Simulation summary

SrRuO₃/t-PbTiO₃ (P4mm)/SrRuO₃ (001) junction with SrO-terminated electrodes at zero bias (short circuit), 17 cation planes thick, ending in TiO2, cubic perovskite SrRuO3 strained to fit the film, abrupt single-domain model, with Nb in place of all the outermost cations at its top interface, polarized away from the top interface, at the interface that the polarization points toward; r2SCAN+rVV10 (remark: not checked against measurements); areal density of Ti(film)–O(electrode) contacts: 6.6 per nm²; smallest interatomic separation between film-side Ti and electrode-side O: 1.80 Å; average Ti(film)–O(electrode) contact distance: 1.80 Å; areal density of O(film)–Sr(electrode) contacts: 26.6 per nm²; smallest interatomic separation between film-side O and electrode-side Sr: 3.00 Å; average O(film)–Sr(electrode) contact distance: 3.00 Å